Computed values

DFT (PBE) predicts that the B2 CoAl (110) surface (8.1 Å film) has a work function of 4.85 eV.
RPBE predicts that the 4H-Ag (0001) surface [P63/mmc] (4.8 Å film) has a work function of 4.37 eV. Measurements on Ag (phase not stated) find a work function of 4.26 eV (relatively uncertain value, photoemission).
DFT (PBEsol) gives the (001) surface of PdSeS [P21/c] (11.3 Å film) a work function of 5.09 eV.
PBEsol+D3(BJ) gives a sheet of As [Cmce] (2 layers) a work function of 4.18 eV. Experimentally, As (R-3m) has a work function of 3.75 eV (polycrystal, not well substantiated, photoelectric).